Calculated properties

monocation [In(C8H5O4)(OH)(H2O)4]⁺ in water solution, octahedral, singlet, ligand bound by 1 carboxyl O, protonated at carboxyl O; ligand, in any protonation state: phthalate
functional: ωB97M-V/SMD//B3LYP-D4 with no outer waters
Wiberg bond order from In to the ligand's carboxyl O: 0.37
Wiberg bond order from In to hydroxide: 0.61
lowest Wiberg bond order from In to water: 0.27
highest Wiberg bond order from In to water: 0.30